## anatase-phase TiO₂ with 2 La substituted for Ti and 2 Li inserted interstitially in a cell of 8 formula units, most stable of the configurations tested, unstressed P1̄ structure, axes as in ideal anatase with a ≤ b
PBEsol on r²SCAN+rVV10 geometries results
remark: this method missed its lab check; the anatase cell is partly reconstructed
electronic contribution to the permittivity along a: 5.91
ε_∞ (E ∥ b): 5.49
ε_∞ (E ∥ c): 5.31

## BaAl₂Si₂ (#62), relaxed using the r2SCAN functional, b the shortest axis and c the longest
r2SCAN results
remark: its Fermi surface is small, so slight doping could change this greatly
average Fermi velocity: 3.78 ×10⁵ m/s

## Sc-substituted InAs (F-43m, In-site dopant fraction 6.25%, dopant concentration 1.1×10²¹ cm⁻³), neutral dopants in a periodic supercell, undoped r2SCAN+rVV10 lattice parameters
r2SCAN results
remark: not checked against measurements
mean stress-free linear lattice strain: 0.008 %
dopant-induced linear strain normalized to dopant density: 0.07 Å^3
theoretical change in E_g due only to the lattice strain from the dopants: -0.001 eV

## reaction Al(dmap)Cl2* → Al(dmap)Cl* + Cl* on Al/Ni-terminated NiAl(110), dmap: 1-dimethylamino-2-propoxide
rev-vdW-DF2 results
remark: this method puts whole depositions too far uphill; an adsorbate has partly split
energy of reaction with all species adsorbed separately: 0.17 eV